Calculations on U3Hf4P8 (R-3m) with r²SCAN yield a density of 8.86 g/cm³, an energy above competing phases of 38 meV/atom, a cohesive energy of 5.90 eV/atom and a states at Fermi level of 0.50 per eV per atom. With r²SCAN, we obtain for orthorhombic MgBe3Te4 (No. 31) a density of 4.63 g/cm³, an energy above competing phases of 43 meV/atom and a cohesive energy of 3.34 eV/atom.